DFT results

PBEsol + spin-orbit coupling predicts that niggliite (PtSn) has a resistivity temperature coefficient α at room temperature of 0.34 % per K, a resistivity ρ at T = 77 K of 1.8 μΩ-cm, a 8 nm wire resistivity at room temperature along the best of three axes of 17 μΩ-cm, a current-weighted electron mean free path at room temperature of 13 nm, a τ_Drude (300 K) of 12 fs and an electron thermal conductivity ke at room temperature (WF law) of 84 W/(m·K).
PBEsol + spin-orbit coupling gives hexagonal Ge2IrMg4Ru (P-6m2, hexagonal) a resistivity temperature coefficient α at room temperature of 0.36 % per K, a resistivity ρ at T = 77 K of 5.5 μΩ-cm, a 8 nm wire resistivity at room temperature along the best of three axes of 32 μΩ-cm, a current-weighted electron mean free path at room temperature of 5.0 nm, a τ_Drude (300 K) of 7.2 fs and an electron thermal conductivity ke at room temperature (WF law) of 24 W/(m·K).
DFT-r2SCAN predicts that monoclinic La2Ru2Zn3 (C2/m, monoclinic) has a resistivity temperature coefficient α at room temperature of 0.34 % per K, a resistivity ρ at T = 77 K of 19 μΩ-cm, a 8 nm wire resistivity at room temperature along the best of three axes of 57 μΩ-cm, a current-weighted electron mean free path at room temperature of 2.9 nm, a τ_Drude (300 K) of 7.1 fs and an electron thermal conductivity ke at room temperature (WF law) of 8.4 W/(m·K).
DFT-r2SCAN predicts that Heusler Rh2CuSn (Fm-3m) has a resistivity temperature coefficient α at room temperature of 0.36 % per K, a resistivity ρ at T = 77 K of 0.81 μΩ-cm, a 8 nm wire resistivity at room temperature along the best of three axes of 26 μΩ-cm, a current-weighted electron mean free path at room temperature of 34 nm, a τ_Drude (300 K) of 40 fs and an electron thermal conductivity ke at room temperature (WF law) of 150 W/(m·K).